{"formula": "amorphous In-Zn oxide (In:Zn = 1:3)", "case": "O atom (bonded to 4 Zn at 1.93 to 2.03 Å), defect-free, quenched sample 7", "xc": "LAK on r2SCAN geometries", "remark": "such values missed their lab check; a learned potential made the glass", "C_Q(¹⁷O) [MHz]": -2.02}
{"formula": "a-InGaO (In:Ga = 1:5)", "case": "O atom (bonded to 1 In and 2 Ga; 2.65 Å from the defect) (the higher in coupling of 2 such) at interstitial H (charge -1; as H on metal; nearest metals Ga at 1.6 Å, In at 2.0 Å, In at 3.3 Å, Ga at 3.4 Å and Ga at 3.5 Å)", "xc": "LAK on r2SCAN geometries", "remark": "such values missed their lab check; a learned potential made the glass; usually not the lowest form at this charge", "C_Q(¹⁷O) [MHz]": -3.27}
{"formula": "amorphous In-Ga-Zn oxide (In:Ga:Zn = 3:2:1)", "case": "O atom (bonded to 1 In, 1 Ga and 1 Zn; 1.46 Å from the defect) at interstitial H (charge +1; as a hydroxyl; nearest metals Ga at 2.3 Å, Zn at 2.5 Å, Ga at 2.7 Å, In at 2.7 Å and Ga at 3.0 Å)", "xc": "LAK on r2SCAN geometries", "remark": "such values missed their lab check; a learned potential made the glass", "C_Q(¹⁷O) [MHz]": -2.98}
{"formula": "amorphous In-Zn oxide (In:Zn = 5:1)", "case": "O atom (bonded to 3 In and 1 Zn at 1.93 to 2.30 Å), defect-free, quenched sample 4", "xc": "LAK on r2SCAN geometries", "remark": "such values missed their lab check; a learned potential made the glass", "C_Q(¹⁷O) [MHz]": 3.58}
{"formula": "amorphous In-Ga-Zn oxide (In:Ga:Zn = 1:1:2)", "case": "O atom (bonded to 1 In, 1 Ga and 1 Zn; 3.84 Å from the defect) at an O vacancy holding one H (charge -1; as H on metal; the missing O was bonded to 1 In, 1 Ga and 2 Zn; nearest metals In at 1.6 Å, Ga at 1.6 Å, Zn at 2.5 Å, Ga at 2.9 Å and Zn at 2.9 Å)", "xc": "r2SCAN", "remark": "such values missed their lab check; a learned potential made the glass; metals trap two of the electrons, and in HSE06 such forms are almost never as stable as charge +1", "C_Q(¹⁷O) [MHz]": 4.82, "asymmetry parameter of the nuclear quadrupole interaction": 0.66}
{"formula": "amorphous Ga-Zn oxide (Ga:Zn = 1:1)", "case": "O atom (bonded to 2 Ga and 2 Zn; to 2 Ga and 1 Zn without the defect; 3.15 Å from the defect) at an O vacancy holding two H (charge +2; as one H on metal and a hydroxyl; the missing O was bonded to 2 Ga and 1 Zn; nearest metals Ga at 1.9 Å, Ga at 1.9 Å, Ga at 3.5 Å, Zn at 3.8 Å and Ga at 3.8 Å)", "xc": "r2SCAN", "remark": "such values missed their lab check; a learned potential made the glass; includes a lasting rearrangement of the glass", "C_Q(¹⁷O) [MHz]": 4.58, "asymmetry parameter of the nuclear quadrupole interaction": 0.24}
{"formula": "amorphous mixed oxide of indium, gallium and zinc in the atomic proportions 4:1:1", "case": "O atom (bonded to 3 In and 1 Ga; 3.32 Å from the defect) at an O vacancy (charge 0; the missing O was bonded to 3 In; nearest metals In at 1.5 Å, In at 2.3 Å, In at 2.8 Å, In at 3.8 Å and In at 3.9 Å)", "xc": "HSE06 on r2SCAN geometries", "remark": "such values missed their lab check; a learned potential made the glass; includes a lasting rearrangement of the glass", "C_Q(¹⁷O) [MHz]": -3.28}
{"formula": "a-GaZnO (Ga:Zn = 1:2)", "case": "O atom (bonded to 2 Ga and 1 Zn at 1.86 to 2.03 Å), quenched sample no. 6, free of defects", "xc": "r2SCAN with semicore states", "remark": "such values missed their lab check; a learned potential made the glass", "C_Q(¹⁷O) [MHz]": 5.72}
{"formula": "amorphous mixed oxide of indium, gallium and zinc in the atomic proportions 5:1:6", "case": "O atom (bonded to 1 Ga and 2 Zn; 3.04 Å from the defect) at interstitial H (charge +1; as a hydroxyl; nearest metals In at 2.6 Å, Zn at 2.7 Å, In at 2.8 Å, In at 2.8 Å and Ga at 2.9 Å)", "xc": "HSE06 on r2SCAN geometries", "remark": "such values missed their lab check; a learned potential made the glass", "C_Q(¹⁷O) [MHz]": 3.42}
{"formula": "a-GaZnO (Ga:Zn = 1:5)", "case": "O atom (bonded to 4 Zn; 3.34 Å from the defect) at an O vacancy holding one H (charge -1; as H on metal; the missing O was bonded to 1 Ga and 3 Zn; nearest metals Ga at 1.6 Å, Zn at 1.7 Å, Zn at 2.1 Å, Zn at 2.2 Å and Zn at 3.0 Å)", "xc": "HSE06 on r2SCAN geometries", "remark": "such values missed their lab check; a learned potential made the glass; it may ionize in a larger cell; metals trap two of the electrons, and in HSE06 such forms are almost never as stable as charge +1", "C_Q(¹⁷O) [MHz]": -1.30}
{"formula": "a-In2O3", "case": "O atom (bonded to 4 In at 2.13 to 2.27 Å), quenched sample no. 5, free of defects", "xc": "LAK on r2SCAN geometries", "remark": "such values missed their lab check; a learned potential made the glass", "C_Q(¹⁷O) [MHz]": 1.69}
{"formula": "amorphous mixed oxide of indium, gallium and zinc in the atomic proportions 2:3:1", "case": "O atom (of a hydroxyl; neighbours Zn at 2.02 Å (which has 4 O), In at 2.19 Å (6 O), In at 2.25 Å (6 O); H at 1.017 Å; 1.02 Å from the defect) at interstitial H (charge +1; as a hydroxyl; nearest metals Ga at 2.5 Å, In at 2.6 Å, Zn at 2.7 Å, In at 2.8 Å and Ga at 2.8 Å)", "xc": "HSE06 on r2SCAN geometries", "remark": "such values missed their lab check; a learned potential made the glass", "C_Q(¹⁷O) [MHz]": -3.49, "asymmetry parameter of the nuclear quadrupole interaction": 0.42}